DFT results

formula; space group; theory; result; experiment
marcasite FeTe2; Pnnm; DFT-r2SCAN; "crystal density 8.13 g cm⁻³; energy relative to competing phases 25 meV atom⁻¹; cohesive energy 3.13 eV atom⁻¹"; density = 8.07 g/cm³ (marcasite, from X-ray cell), cohesive energy = 3.02 eV per atom (atomization enthalpy at 298 K, from formation enthalpy)
cubic Mg3Sc; Pm-3m; DFT (LDA); "crystal density 2.27 g cm⁻³; DOS at E_F 0.93 per eV per atom"; -